DFT results

HSE06-D3(BJ)//r2SCAN+rVV10 run on ScF3(100) at its fivefold site, reaction Sc* + 3 F* + 2 C2H6(g) → Sc vacancy + ScF(C2H5)2(g) + 2 HF(g) at a top Sc atom (originally bonded to 5 F), 1.62 nm² cell (remark: r2SCAN+rVV10 missed its lab check on which materials etch; includes a rearrangement of the surface; the vacancy's form may be peculiar to r2SCAN+rVV10) finished: overall reaction energy per removed atom = 10.93 eV
HISS run on monoclinic HfO₂ (space group P2₁/c, No. 14), complex formed by the H interstitial and Y at the Hf position, total magnetic moment 0 μB for q = 0 and 1 μB for q = -1 (remark: one charge is never the lowest (negative U); such values missed their lab check) finished: E_opt (vertical), electron photoionization to the conduction band from charge -1 = 1.36 eV
DFT (r2SCAN) run on amorphous Ga-Zn oxide (Ga:Zn = 1:1), Zn atom (bonded to 4 O; 2.61 Å from the defect) at interstitial H (charge +1; as a hydroxyl; nearest metals Ga at 2.4 Å, Zn at 2.6 Å, Zn at 2.6 Å, Ga at 2.6 Å and Zn at 2.7 Å) (remark: such values missed their lab check; a learned potential made the glass; the sign means little, as η is near 1) finished: zinc-67 quadrupolar coupling C_Q = -18.5 MHz, EFG tensor asymmetry = 0.96
r2SCAN ΔSCF run on amorphous HfO₂ sandwiched between TiN(001) electrodes, O atom (bonded to 3 Hf at 1.97 to 2.28 Å; 2.5 Å from the defect's centre; 4.2 Å into the amorphous HfO2 from the electrode's outer plane) at an O vacancy (2.2 Å into the amorphous HfO2 from the electrode's outer plane) in a stack (remark: atoms' shifts narrowly missed their lab check; one small model of the interface; the stack has a lower, rebuilt form; includes a wider rearrangement of the stack; atoms move off their sites; the shift's zero is unsure by a few tenths of an eV) finished: O 1s core-level shift relative to the mean binding energy 3 to 5.5 Å from the metal in defect-free amorphous HfO₂ = 0.46 eV
ωB97M-V/SMD//B3LYP-D4 run on the aqueous cleavage of the Ge-Ge bond of GeH3-GeH3 (a cluster model of germanium) by HF with H3O⁺, 3 further explicit waters, etchant at 1 mol/L, its parts already together, direct path with no adduct (remark: this method missed its lab check) finished: electronic complexation energy (reactant complex minus separated reactants) = -21.7 kJ/mol, electronic energy of the transition state relative to the separated reactants (Ge-F forms, Ge-Ge breaks and 3 H transfers) = 125.8 kJ/mol, electronic energy ΔE of the product complex referenced to the free reactants = -28.6 kJ/mol
DD-PBE0 on HSE06 geometries run on wurtzite AlN (space group P63mc), Li on Al's site next to a vacancy of N, charge 0, spin 1/2, about Cs symmetry, nucleus: Al with 4 N at 1.88 to 1.91 Å, 3.0 Å from the atom with the most spin, mean of 2 alike finished: ²⁷Al CQ = -2.51 MHz, Voronoi spin population of the atom = 0.003 electrons
r2SCAN molecular dynamics run on Cl-modified W(110) (7.1 Cl nm⁻² added to the bare surface), recoil ejection of W from the surface, kick along the outward normal to the W atom, which has 10 W-W and 2 W-Cl bonds to the surface and lies 1.93 Å below the highest atom, 0.85 nm² cell at 0 K, one trajectory after a recoil of 13.18 eV, the departing fragment being the kicked atoms with any ligands that hung on them, less any that have broken away finished: rise of the departing fragment at 15.07 fs = 0.55 Å, rise of the departing fragment at 31.36 fs = 1.08 Å, rise of the departing fragment at 47.26 fs = 1.53 Å, rise of the departing fragment at 69.23 fs = 2.06 Å, rise of the departing fragment at 95 fs = 2.58 Å, rise of the departing fragment at 121.79 fs = 3.03 Å
rev-vdW-DF2 run on an adlayer of atomic C on Al-terminated Ni2Al3(10-11), 1.21 nm² cell (remark: not checked against measurements; the surface itself rearranges; at best metastable in rev-vdW-DF2; lies above a mixture of thinner and denser layers in rev-vdW-DF2) finished: mean formation energy per adsorbate at 10.8 per nm², against CH₄(g) and H₂(g) = 2.09 eV